GW (G0W0 from HSE06) gives AuLaOS (space group Cmme, orthorhombic) a calculated band-gap energy of 1.55 eV.
AK13 gives Cu₂SrF₆ (space group P3̄1m, trigonal) a calculated band-gap energy of 0.00 eV.
HSE06 gives Sc₂Se₂Te (space group Immm, orthorhombic) ((100) in-plane biaxial strain of +0.5%) a calculated band-gap energy of 1.46 eV.
HSE06 gives Al₂ScCNO (space group R3̄m, rhombohedral) a calculated band-gap energy of 1.10 eV.